Formula, Space group, Case, Theory, Remark, A_iso(¹⁷⁷Hf) [MHz], Axial part (A∥ − A_iso)/2 of the ¹⁷⁷Hf hyperfine tensor [MHz]
baddeleyite-type hafnium oxide, -, "defect pair of W incorporated on the Hf sublattice and the H interstitial, charge +1, spin 1, about C1 symmetry, nucleus: Hf with 7 O at 2.04 to 2.25 Å, 3.36 Å from the atom with the most spin, the lower in isotropic coupling's size of 2 such", PBEsol on HSE06 geometries, hardly checked against measurements for such a metal; the isotropic part lacks core polarization, 8.18, 0.27
HZO, #7, "Co incorporated on the Hf sublattice, polar orthorhombic phase, Hf and Zr in alternate (001) planes, charge 0, spin 5/2, about C1 symmetry, nucleus: Hf with 7 O at 2.01 to 2.35 Å, 3.97 Å from the atom with the most spin", hybrid DFT (HSE06), "hardly checked against measurements for such a metal; a lower, rearranged state exists; the isotropic part lacks core polarization", -2.29, -0.04